Computed values

We ran PBEsol + non-self-consistent spin-orbit coupling on a free-standing 0.98 nm diameter [110] nanowire of Pt [Fm-3m] (14 atoms per repeat, 300 K, current along the wire) (remark: not checked against measurements) and found that its ballistic conductance is 12.9 G₀, its ballistic conductance per cross-sectional area is 1.32 ×10¹⁵ S/m², its ratio to the bulk's ballistic conductance per area is 0.749 and its ratio to the bulk's conductivity (at the same constant relaxation time) is 0.519.
When the gas-phase dissociative electron attachment e⁻ + CF3COOH → CF3 + HOCO⁻ (parent molecule: trifluoroacetic acid) is calculated with ωB97M-V//ωB97X-D3(BJ) (remark: not checked against measurements), the thermochemical threshold energy at 0 K is 2.41 eV.
When an ordered monolayer of the phosphonic acid C8H19O3P (R-PO(OH)2 → RPO3* + H2, R = octyl) on bare Au(111) (3.43 molecules per nm², 1 per cell) is calculated with r2SCAN+rVV10 on rev-vdW-DF2 geometries (remark: not checked against measurements; without the herringbone reconstruction), the reaction energy per molecule (from the uncoated surface and the gas, negative if favourable) is 0.60 eV and the work function of the uncoated surface is 5.28 eV.
We ran DFT (PBEsol) on wurtzite ZnO with Na on 4.17% of the cation sites and B on 4.17% of the cation sites (stress-free, one quasi-random Zn44Na2B2O48 cell, single domain) (remark: not checked against measurements) and found that its piezoelectric constant e33 is 1.17 C/m², its piezoelectric constant e31 is -0.58 C/m², its piezoelectric constant e15 is -0.48 C/m² and its piezoelectric constant e31,f of a clamped film is -1.16 C/m².
When the reaction BuSH → SH* + C4H9* (BuSH = butanethiol) on bare (100) face of TiN (surface cell area 1.16 nm², p = 10 Pa) is calculated with transition-state theory on r2SCAN+rVV10 (remark: this method missed its lab check on sticking probabilities; with estimated vibrations), the log10 of the prefactor of the reaction from the adsorbed state in s⁻¹ (250 °C) is 13.4 and the log10 of the rate constant of the reaction from the adsorbed state in s⁻¹ (250 °C) is 4.7.
When the electron-induced fragmentation of a free In(O<sub>2</sub>CH)<sub>3</sub> molecule into In(O<sub>2</sub>CH)<sub>2</sub> + O<sub>2</sub>CH⁺ + 2e⁻ with the ion in a rearranged structure is calculated with r2SCAN-D4//ωB97X-D3(BJ) (remark: not checked against measurements), the thermochemical threshold energy at 0 K is 11.64 eV.
We ran r2SCAN+rVV10//rev-vdW-DF2 on NiCp2 adsorbed on Si-terminated NiSi2(111) (remark: the same calculation in rev-vdW-DF2 missed its lab check on binding energies) and found that its harmonic free energy of adsorption at 10 Pa (200 °C) is 0.44 eV, its harmonic free energy of adsorption at 10 Pa (300 °C) is 0.74 eV and its harmonic free energy of adsorption at 10 Pa (400 °C) is 1.04 eV.
We ran HSE06 on r2SCAN geometries on an O atom (bonded to 2 Ga and 1 Zn; 2.54 Å from the defect) at an O vacancy holding one H (charge +1; as H on metal; the missing O was bonded to 3 Ga; nearest metals Ga at 1.9 Å, Ga at 2.3 Å, Ga at 2.3 Å, Zn at 2.5 Å and Ga at 3.4 Å) in amorphous 1:2:1 indium-gallium-zinc oxide (remark: such values missed their lab check; a learned potential made the glass) and found that its quadrupole coupling C_Q of ¹⁷O is 5.35 MHz.
We ran LAK ΔSCF on r2SCAN geometries on an O atom (bonded to 3 Ti at 2.10 to 2.40 Å and 2 Zr at 2.17 to 2.32 Å; 2.9 Å from the defect's centre; 1.5 Å outside the electrode's outer plane that the polarization points away from) at F on O's site (1.3 Å outside the electrode's outer plane that the polarization points away from) in a stack of TiN(111)/Hf<sub>0.5</sub>Zr<sub>0.5</sub>O<sub>2</sub> (orthorhombic)/TiN(111) + 5.6 O/nm² (remark: atoms' shifts narrowly missed their lab check; one small model of the interface; the oxide has a head-to-head domain wall) and found that its core-level O 1s binding-energy shift (relative to the same atom without the defect) is 0.12 eV.
When WF<sub>6</sub> adsorbed on the clean β-Ga<sub>2</sub>O<sub>3</sub>(010) surface (coverage 0.73 per nm², reacted: split into WF5 (on Ga and O) and F (on Ga), 1 W-F bond opened) is calculated with r2SCAN+rVV10 (remark: not checked against measurements; the surface is metastable, as it has a lower form; other products may be lower), the reactive adsorption energy from the gas (negative if exothermic) is -3.55 eV.
We ran r2SCAN meta-GGA on an In-vacancy complex in hexagonal close-packed titanium (at the energy minimum of the migration path) and found that its local moment on the solute is 0.0 μB and its change in the total moment from the defect is 0.8 μB.
When an O atom (bonded to 2 In and 1 Ga; 2.71 Å from the defect) at an O vacancy holding two H (charge +2; as one H on metal and a hydroxyl; the missing O was bonded to 2 In and 1 Ga; nearest metals Ga at 1.7 Å, In at 2.0 Å, In at 2.4 Å, Ga at 3.3 Å and Zn at 3.8 Å) in low-density amorphous InGaZnO<sub>4</sub> (4.75 g/cm³) is calculated with HSE06 on r2SCAN geometries (remark: such values missed their lab check; a learned potential made the glass), the quadrupole coupling C_Q of ¹⁷O is 5.55 MHz.
We ran HSE06 hybrid DFT on one added water molecule (whole or as two hydroxyls) in amorphous In-Zn oxide (In:Zn = 1:2) (at a site beside a void where it rests at charge 0 as two hydroxyls, with O bonded to Zn at 2.07 Å, Zn at 2.09 Å, In at 2.19 Å, and O bonded to Zn at 2.17 Å, In at 2.20 Å, Zn at 2.21 Å) (remark: a learned potential made the glass; not checked against measurements, and a related check on crystals missed; one site in one model) and found that its energy as two hydroxyls less that as the whole molecule is -0.63 eV.
We ran HSE06 hybrid DFT on near-interfacial V_O defect with one H atom added, a-Al<sub>2</sub>O<sub>3</sub> on a-InGaZn<sub>4</sub>O<sub>7</sub> (at a depth of 1.0 Å in amorphous InGaZn<sub>4</sub>O<sub>7</sub> from interface 1) (remark: one site in one model; the glass itself may hold the carrier; the passivant doesn't stay bonded at the defect; includes a wider rearrangement of the stack; its depth differs with its charge; this method missed its lab check) and found that its transition level above valence band of amorphous InGaZn4O7 (+3/+1) is 2.26 eV.
We ran r2SCAN-D4//ωB97X-D3(BJ) on the ionizing collision of an electron with a free InFI<sub>2</sub> molecule producing InFI + I⁺ + 2e (remark: not checked against measurements) and found that its thermochemical threshold energy at 0 K is 12.89 eV.
We ran HSE06 hybrid DFT on free-standing 2H-MoTe<sub>2</sub> monolayer containing Nb_Mo beside V_Te (remark: such sites, shapes and spins missed their lab check) and found that its distance from the Nb atom to its nearest neighbour, Te (charge +1) is 2.69 Å, its Bader charge of the Nb atom (charge +1) is 1.15 e, its net spin moment (charge 0) is 1 μB, its distance from the Nb atom to its nearest neighbour, Te (charge 0) is 2.72 Å, its Bader charge of the Nb atom (charge 0) is 1.10 e and its net spin moment (charge -1) is 0.0 μB.
When BHCl(ads) → BCl(ads) + H(ads) on the Mo(110) surface is calculated with RPBE//rev-vdW-DF2 (remark: not checked against measurements), the reaction energy (each species adsorbed separately) is -0.21 eV.
We ran r2SCAN+rVV10 on wurtzite AlN with Ca on 8.33% of the cation sites and Hf on 8.33% of the cation sites ((0001) film at +1% biaxial strain, one quasi-random Al40Ca4Hf4N48 cell) (remark: not checked against measurements) and found that its longitudinal sound speed along c at open circuit is 8.73 km/s.
When the Li + Cl system (two neutral atoms in free space) (lowest-energy electronic solution found, vs. two non-interacting atoms) is calculated with scalar-relativistic MP2 (remark: not checked against measurements), the interaction energy (1.5 Å apart) is -2.206 eV.
We ran detailed balance with unit sticking on optB88-vdW//rev-vdW-DF2 on AlH(CH<sub>3</sub>)I adsorbate on Al<sub>3</sub>Ta(110), Al-terminated (remark: the same calculation in rev-vdW-DF2 missed its lab check on binding energies) and found that its log10 of the desorption rate constant in s⁻¹ (200 °C) is -3.8, its log10 of the desorption rate constant in s⁻¹ (300 °C) is -0.1 and its log10 of the desorption rate constant in s⁻¹ (400 °C) is 2.5.
We ran r2SCAN+rVV10//rev-vdW-DF2 on AlH<sub>2</sub>(CH<sub>3</sub>)* dissociation to AlH(CH<sub>3</sub>)* + H* on the IrAl(110) surface exposing both Al and Ir (remark: the same calculation in rev-vdW-DF2 missed its lab check; a bond is so stretched that an adsorbate may be little more than its pieces) and found that its activation barrier from the adsorbed reactant is 0.14 eV.
We ran ωB97M-V//ωB97X-D3(BJ) on gaseous WOF4(NHMe2) (name: (dimethylamine)tetrafluorooxotungsten) and found that its W 5d share of the extra electron's orbital in the relaxed anion is 71 %, its F 2p share of the extra electron's orbital in the relaxed anion is 22 %, its share of the extra electron's orbital in the relaxed anion that lies outside the free atoms' occupied shells is 6 % and its root-mean-square radius of the extra electron's orbital in the relaxed anion is 1.3 Å.
When Li on Hf's site in monoclinic HfO2 [P21/c] (charge -2, spin 1/2, about C1 symmetry) is calculated with DD-PBE0 on HSE06 geometries (remark: this charge is never the stable one), the net spin on all the Hf atoms is -0.03 electrons, the net spin on all the Li atoms is 0.00 electrons and the net spin on all the O atoms is 1.03 electrons.
When an isolated pair of neutral Fe and Zr atoms (lowest electronic state found, head-on collision, by centre-of-mass energy) is calculated with scalar-relativistic MP2 (remark: not checked against measurements), the distance of closest approach (at 100 eV) is 0.982 Å, the distance of closest approach (at 300 eV) is 0.793 Å, the distance of closest approach (at 1000 eV) is 0.590 Å and the distance of closest approach (at 3000 eV) is 0.4101 Å.